DFT results

| Compound | Space group | Case | Functional | Remark | Result |
|---|---|---|---|---|---|
| Rh3Zn2Al | No. 65 | neutral aluminum vacancy (VAl), 36-atom cell | DFT-r2SCAN | - | mean radial displacement of the defect's first coordination shell (positive outward) -0.030 angstrom; largest displacement of a host atom 0.043 angstrom |
| NbVAs2Te2 | No. 15 | - | MS-PBEl | - | magnetic moment 0.27 μB per atom |
| CuAlGe | F-43m | (110) surface, 8.1 Å film | DFT (LDA) | - | work function 4.67 eV |
| SnGe8C | Cm | neutral Ge interstitial, 30-atom cell | DFT-HSE06 | - | electronic DOS in a window of about ±0.4 eV centered on the Fermi energy 0.152 states/eV per atom |
| Sr3Pd7Al2 | R-3m | - | DFT-HSE06 | - | electronic DOS in a window of about ±0.4 eV centered on the Fermi energy 0.313 states/eV per atom |
| La5GdPtMg2 | Amm2 | - | DFT-PBEsol | - | volume 29.8 A^3/atom |
| Ca2Al2SiGeO8F2 | C2 | - | mBJ | - | average electron effective mass 0.55 m0 |
| Na4Zn2TiSnS2Se6 | Cm | - | BEEF-vdW | doubtful: it includes the strain energy of another functional's geometry | formation energy referenced to the Cm phases of Na2ZnSnSSe3 and Na2ZnTiSSe3 0.367 meV atom⁻¹ |